At the PET-MAD-S 1.6 (machine-learned potential) level, ordered Mg0.2Hg0.8S0.4Se0.6 (space group Imm2, orthorhombic) shows a volume of 27.6 Å³/atom.
According to MACE-MPA-0 (machine-learned potential), Pt2PbSi2 (space group P63/mmc, hexagonal) has an elastic constant C44 of 41.06 GPa, a Poisson's ratio (Hill average) of 0.385, a longitudinal speed of sound in a polycrystal of 3.488 km/s, a transverse speed of sound in a polycrystal of 1.507 km/s and an elastic Debye temperature of 191.1 K.